DFT results

* Ni3Pt2CoFe2 in No. 47: MACE-MPA-0 (machine-learned potential) bulk modulus 208 GPa